We ran HSE06 on GaB4As5 in Cm and found that its energy of formation is -0.1 eV per atom. When Sr2SiN2F2 in P-3m1 is calculated with PET-MAD-S 1.6 (machine-learned potential), the energy of formation is -2.2 eV per atom.